With r2SCAN+rVV10, we obtain for DyOBr (R-3m) a self-trapped hole level depth of 1.30 eV and a hole self-trapping energy of 0.278 eV.
Calculations on the (10-12) facet of Cu9 Mg2 Y1 (P63/mmc, #194) with r2SCAN meta-GGA yield a specific surface energy of 1.52 J m-2.